DFT-r2SCAN gives interstitial Li in monoclinic HfO2 (space group P21/c) (remark: some electrons of Li_i(-1) may be the host's own) a metastable transition level above valence band (0/-1) of 4.65 eV.